Computed values

Q: What does r²SCAN give for As2 K1 Na1 O6 [No. 15]?
A: The formation energy from the elements is -1.62 eV/atom.

Task: estimate the r²SCAN result for Mg2 Na3 O6 Ru1 [No. 12].
Answer: Ru 4d electron count per atom (filled states) 5.6, occupied Ru 4d band center relative to the valence band maximum -4.02 eV, O 2p electron count per atom (filled states) 5.2 and occupied O 2p band center relative to the valence band maximum -2.42 eV

Q: What does r²SCAN give for the 119Sn Mössbauer spectrum of Y4SnC2S [P-6m2]?
A: The isomer shift at Sn nuclei (CaSnO3 or SnO2 standard) is 2.29 mm/s, the QS(Sn) is 3.37 mm/s, the EFG V_zz (Sn) is -40.7 ×10²¹ V/m² and the electric field gradient asymmetry η at the tin nucleus is 0.00.

Q: What does r²SCAN+rVV10 give for Cl5 La4 Tl1 [No. 12]?
A: The d_NN(La–Cl) is 2.88 Å and the d_NN(Tl–La) is 3.11 Å.

Q: What does r²SCAN give for Sc6BiAs2Se3 [C2/m] (remark: metallic, and in good metals electrons carry most of the heat)?
A: The ratio of bulk modulus to shear modulus is 1.56, the v_l is 5.19 km s⁻¹, the shear wave velocity is 3.05 km s⁻¹, the average sound velocity is 3.38 km s⁻¹, the T_Debye is 362 K and the theoretical minimum κ_L is 0.81 W/mK.

Task: estimate the r²SCAN result for La5Pd2O12 [C2/m].
Answer: Bader partial charge averaged over La sites 2.15 e, Bader partial charge averaged over Pd sites 1.54 e and Bader partial charge averaged over O sites -1.15 e

Task: estimate the r²SCAN+rVV10 result for Ba2 In1 O1 [No. 63].
Answer: mean imaginary dielectric constant ε₂ due to interband transitions at wavelengths of 800 to 2500 nm 11

Q: What does r²SCAN give for Ni3Cu [R-3m]?
A: The volume is 10.7 Å^3/atom.

Task: estimate the r²SCAN+U+rVV10 result for Fe2 I8 Rb3 [No. 1].
Answer: conduction-band effective mass 5.00 m_e

Q: What does r²SCAN give for As1 Ga1 Ru2 [No. 123]?
A: The d_NN(Ru–As) is 2.59 Å and the d_NN(Ru–Ga) is 2.63 Å.

Q: What does r²SCAN give for Cr2CoNi [Pmmm]?
A: The site-averaged Co spin moment (incl. induced contributions) is 1.21 Bohr magnetons.

Q: What does r²SCAN give for Cu1 Hf4 Pd1 [No. 65]?
A: The incompressibility is 135 GPa.